Computed values

PBEsol predicts that Li2MnO2F [Cc] has a shortest distance between two atoms of 1.891 Å. PBEsol predicts that P substituting for C in Ti2CO [R-3m] (1 in 7) has a substitution energy of 2.01 eV. LDA predicts that the (1 1 1) IrSi2 surface [Fm-3m] (6.6 Å film) (remark: doubtful: it includes the strain energy of another functional's geometry) has a surface energy of 1.20 J/m². PBEsol gives a 2D sheet of tungsten telluride a lattice constant a of 3.496 Å, a mean distance to the nearest neighbour of 2.713 Å, a height between the outermost atoms of 3.626 Å and a mean distance from Te to its 3 nearest neighbours of 2.713 Å.